BaCaMg2In2 (P-3m1, No. 164) was studied in r²SCAN, where its interband ε2 (3 eV) equals 11 and its interband ε2 (5 eV) equals 3.8.
ScHfGa3 (Cmcm, No. 63) was studied in r²SCAN, where its shear modulus equals 63.0 GPa, its Young's modulus equals 158 GPa, its Poisson ratio equals 0.25, its density equals 8.06 g/cm³, its hydrostatic bulk modulus equals 102 GPa and its universal anisotropy index equals 1.4.
YFeCoSi2 (I-4m2, No. 119) was studied in r²SCAN, where its colour CIELAB (L*) equals 69, its colour CIELAB (a*) equals 7, its colour CIELAB (b*) equals 2 and its colour CIELAB (C*) equals 7.
SrNi2Ge2 (I4/mmm, No. 139) was studied in r²SCAN, where its bulk modulus equals 71 GPa.
Ti3P (I-4, No. 82) was studied in r²SCAN, where its reflectance (450 nm) equals 49 %, its reflectance (550 nm) equals 55 %, its reflectance (633 nm) equals 56 % and its reflectance (650 nm) equals 57 %.
Sr2InSn (P4/mmm, No. 123) was studied in r²SCAN, where its permittivity at 633 nm (ε1) equals -8.4 and its permittivity at 633 nm (ε2) equals 8.3.
C7H14ClN10O6Pr (P-1, No. 2) was studied in r2SCAN+rVV10, where its hole density of states mass equals 15 m_e, its effective density of valence states at 300 K equals 1.4e+21 per cm³ and its distance to the next valence band equals 0.00 eV.
scandium oxyfluoride (P21/c, No. 14) was studied in r²SCAN, where its elastic constant (C44) equals 73.7 GPa, its elastic constant (C55) equals 39.5 GPa, its elastic constant (C66) equals 59.2 GPa, its elastic constant (C15) equals -11.9 GPa, its elastic constant (C25) equals -4.8 GPa and its elastic constant (C35) equals -41.7 GPa.